Computed values

[r2SCAN+rVV10] BaPbVO4 (Cmcm): magnetization M = 0.14 μ_B/atom
[DFT (LDA)] monoclinic Hf2MoO6 (C2/m): magnetization M = 0.21 μ_B/atom
[DFT-HSE06] clinopyroxene SrCoGe2O6: magnetization M = 0.30 μ_B/atom
[DFT-r2SCAN] monoclinic Y2CoS (P2_1/m): magnetization M = 0.19 μ_B/atom
[AM05] monoclinic MnPd10 (C2/m): magnetization M = 0.48 μ_B/atom
[r2SCAN-L] NaFeH3 (P63/mmc): magnetization M = 0.35 μ_B/atom
[optB88-vdW+SOC] monoclinic Zr2ScIr6Co3 (C2/m): magnetization M = 0.11 μ_B/atom
[HSE12s] tetragonal FePt4 (I4/m), (1 0 0)-oriented surface, 9.2-Å-thick slab: magnetization M = 1.10 μ_B/atom
[DFT-PBEsol] rhombohedral Fe6Co (R-3m), (0001)-oriented surface, 17.0-Å-thick slab: magnetization M = 2.29 μ_B/atom
[DFT-PBEsol] HfZrTi2Mn2Ru2 (P-4m2): magnetization M = 0.06 μ_B/atom
[DFT-PBEsol] hexagonal UAu2 (P6/mmm) (remark: not the ground state): magnetization M = 0.73 μ_B/atom
[r2SCAN+SOC] tetragonal NpRh2Ge2 (I4/mmm), (1 0 0)-oriented surface, 4.0-Å-thick slab: magnetization M = 0.72 μ_B/atom